{"compound": "F-decorated V_O near the interface of SiO2 on the polar faces of 4H-polytype SiC", "system": "2.6 Å into the amorphous SiO2 from interface 1, the Si face (0001) of 4H-SiC against SiO2", "method": "r2SCAN meta-GGA", "remark": "one site in one model; the passivant doesn't stay bonded at the defect; a nearby site is lower; a lower state of another sort isn't counted; not checked against measurements", "passivation energy (negative if exothermic) relative to molecular F2, for E_F at the 4H-SiC mid-gap [eV]": -4.32, "passivation reaction energy (negative if exothermic) from HF, releasing 1/2 H2, Fermi level at mid-gap of 4H-SiC [eV]": -1.51}
{"compound": "substitutional C on an O site with added F near the amorphous SiO2/amorphous InGaZnO4 interface", "system": "1.7 Å into the a-InGaZnO4 from interface 1", "method": "HISS", "remark": "one site in one model; includes a wider rearrangement of the stack; an unsure charge correction; its depth differs with its charge; not checked against measurements", "passivation energy with respect to molecular F2 for E_F at midgap of amorphous InGaZnO4 (exothermic < 0) [eV]": -1.76, "ΔE of the reaction defect + HF → passivated defect + 1/2 H2 at E_F = midgap of amorphous InGaZnO4 (ΔE < 0 exothermic) [eV]": 1.28}
{"compound": "Sn on In's site with added F near the interface of amorphous HfO2 on amorphous In2O3", "system": "0.3 Å into the amorphous In2O3 from interface 1", "method": "HISS", "remark": "one site in one model; includes a wider rearrangement of the stack; not checked against measurements", "passivation energy with respect to molecular F2 for E_F at midgap of amorphous In2O3 (exothermic < 0) [eV]": -1.96, "ΔE of the reaction defect + HF → passivated defect + 1/2 H2 at E_F = midgap of amorphous In2O3 (ΔE < 0 exothermic) [eV]": 1.08}
{"compound": "an O vacancy with added F near the interface of orthorhombic Hf0.5Zr0.5O2(100) on amorphous SiO2", "system": "5.9 Å into the orthorhombic Hf0.5Zr0.5O2 from interface 1", "method": "HISS", "remark": "one site in one model; not checked against measurements", "passivation reaction energy with F2 molecules as atom reservoir (exothermic if negative), Fermi level at midgap of orthorhombic Hf0.5Zr0.5O2 [eV]": -5.49, "passivation reaction energy (negative if exothermic) from HF, releasing 1/2 H2 (Fermi level at mid-gap of orthorhombic Hf0.5Zr0.5O2) [eV]": -2.45}
{"compound": "an O vacancy with added F near the interface of amorphous HfO2 on amorphous SiO2 (model 2)", "system": "0.3 Å into the amorphous HfO2 from interface 1", "method": "HISS", "remark": "one site in one model; a lower structure may be missing; not checked against measurements", "passivation energy with respect to molecular F2 for E_F at midgap of amorphous HfO2 (exothermic < 0) [eV]": -4.57, "ΔE of the reaction defect + HF → passivated defect + 1/2 H2 at E_F = midgap of amorphous HfO2 (ΔE < 0 exothermic) [eV]": -1.53}
{"compound": "defect complex of an oxygen vacancy and an added fluorine atom near the a-Al2O3/a-SiO2 heterointerface", "system": "0.5 Å into the a-Al2O3 from interface 2", "method": "r2SCAN meta-GGA", "remark": "one site in one model; includes a wider rearrangement of the stack; a lower structure may be missing; not checked against measurements", "passivation energy with respect to molecular F2 for E_F at midgap of amorphous Al2O3 (exothermic < 0) [eV]": -5.66, "ΔE of the reaction defect + HF → passivated defect + 1/2 H2 at E_F = midgap of amorphous Al2O3 (ΔE < 0 exothermic) [eV]": -2.85}
{"compound": "V_N + F near the Al2O3/Al0.25Ga0.75N(0001) interface", "system": "at a depth of 4.0 Å in Al0.25Ga0.75N, measured from interface 1 between its Ga face (0001) and Al2O3", "method": "r2SCAN meta-GGA", "remark": "one site in one model; not checked against measurements", "ΔE(passivation) with F2 molecules as the source or sink of atoms, for ε_F at midgap in Al0.25Ga0.75N (negative values exothermic) [eV]": -4.89, "passivation energy using HF, liberating 1/2 H2, negative when exothermic, with E_F at gap centre of Al0.25Ga0.75N [eV]": -2.07}
{"compound": "defect complex of an oxygen vacancy and an added fluorine atom near the a-ZrO2/a-Al2O3 heterointerface", "system": "0.1 Å into the a-Al2O3 from interface 1", "method": "r2SCAN meta-GGA", "remark": "one site in one model; the defect moves or rebonds away from this site; a lower structure may be missing; includes a wider rearrangement of the stack; not checked against measurements", "passivation energy with respect to molecular F2 for E_F at midgap of amorphous ZrO2 (exothermic < 0) [eV]": -3.33, "ΔE of the reaction defect + HF → passivated defect + 1/2 H2 at E_F = midgap of amorphous ZrO2 (ΔE < 0 exothermic) [eV]": -0.52}
{"compound": "an O vacancy with added 2 F near the interface of amorphous HfO2 on monolayer WS2", "system": "1.1 Å into the amorphous HfO2 from interface 1", "method": "r2SCAN+rVV10", "remark": "one site in one model; the defect moves or rebonds away from this site; a lower structure may be missing; not checked against measurements", "passivation reaction energy (negative if exothermic) exchanging atoms with F2 molecules at a Fermi level at mid-gap of monolayer WS2 [eV]": -7.63, "passivation reaction energy (negative if exothermic) from 2 HF, releasing H2 (Fermi level at mid-gap of monolayer WS2) [eV]": -2.00}
{"compound": "an O vacancy with added 2 F near the interface of amorphous HfO2 on amorphous Al2O3", "system": "0.1 Å into the amorphous Al2O3 from interface 1", "method": "HISS", "remark": "one site in one model; the defect moves or rebonds away from this site; a lower structure may be missing; includes a wider rearrangement of the stack; its depth differs with its charge; not checked against measurements", "passivation energy with respect to molecular F2 for E_F at midgap of amorphous HfO2 (exothermic < 0) [eV]": -7.42, "passivation reaction energy using 2 HF as the source and giving off H2 (negative for exothermic), with E_F at mid-gap of amorphous HfO2 [eV]": -1.34}
{"compound": "near-interface O vacancy complexed with 2 F atoms at GeO2/Ge(001)", "system": "0.4 Å into the a-GeO2 from interface 1", "method": "HISS", "remark": "one site in one model; not checked against measurements", "passivation energy relative to F2 molecules (negative if exothermic) with the Fermi level at Ge midgap [eV]": -7.43, "passivation reaction energy (negative if exothermic) from 2 HF, releasing H2 (Fermi level at mid-gap of Ge) [eV]": -1.35}
{"compound": "O vacancy with added 2 F near the interface of SiO2 on Si(001) (model 3)", "system": "0.3 angstroms inside the silicon from interface 1", "method": "HSE06 hybrid DFT", "remark": "one site in one model; includes a wider rearrangement of the stack; not checked against measurements", "passivation energy relative to F2 molecules (negative if exothermic) with the Fermi level at Si midgap [eV]": -7.95, "passivation reaction energy (negative if exothermic) from 2 HF, releasing H2 (Fermi level at mid-gap of Si) [eV]": -2.14}
{"compound": "V_S+F near the h-BN/1L-MoS2 interface", "system": "within 1L MoS2, 1.5 Å away from interface no. 1", "method": "r2SCAN+rVV10", "remark": "one site in one model; the defect moves or rebonds away from this site; includes a wider rearrangement of the stack; not checked against measurements", "passivation reaction energy (negative if exothermic) exchanging atoms with F2 molecules at a Fermi level at mid-gap of monolayer MoS2 [eV]": -3.85, "passivation reaction energy (negative if exothermic) from HF, releasing 1/2 H2 (Fermi level at mid-gap of monolayer MoS2) [eV]": -1.03}
{"compound": "near-interface Ga dangling bond (three N neighbours) with an extra F, Si3N4 on polar-face Al0.25Ga0.75N", "system": "site in Al0.25Ga0.75N, distance to interface 1 = 0.6 Å, Al0.25Ga0.75N(0001) metal face next to Si3N4", "method": "HISS", "remark": "one site in one model; the site was built around H, so may be tight; a lower structure may be missing; the passivant also bonds to other atoms; not checked against measurements", "ΔE(passivation) with F2 molecules as the source or sink of atoms, for ε_F at midgap in Al0.25Ga0.75N (negative values exothermic) [eV]": -4.60, "passivation energy using HF, liberating 1/2 H2, negative when exothermic, with E_F at gap centre of Al0.25Ga0.75N [eV]": -1.56}